Simulation summary

Crystal & Symmetry & System & Theory & Length of the most stretched Ga–As bond at 12.5% tensile strain [Å] & Length of the most stretched Ga–As bond at 15% tensile strain [Å] & Length of the most stretched Ga–As bond at 17.5% tensile strain [Å] & Length of the most stretched Ga–As bond at 20% tensile strain [Å] & Length of the most stretched Ga–As bond at 22.5% tensile strain [Å] & Length of the most stretched Ga–As bond at 25% tensile strain [Å] \\
\hline
cubic gallium monoarsenide (GaAs) & F$\bar{4}$3m & under a constant hydrostatic tension of 2 GPa, in tension along [100], other stresses relaxed, stress and strain counted from the hydrostatic state & r2SCAN meta-GGA & 2.548 & 2.567 & 2.587 & 2.608 & 2.629 & 2.651 \\